Simulation summary

| Formula | System | Method | Remark | Vacuum-level difference ΔE_vac between the two sides (absolute value) [eV] |
|---|---|---|---|---|
| freestanding anatase (I41/amd) TiO2 (101) slab with 4 cation layers | cell: 2×1, cell area: 39 Å², H2O uptake: 1 per face per cell | LDA on r2SCAN+rVV10 geometries | not checked against measurements; sensitive to the arrangement of H | 0.00 |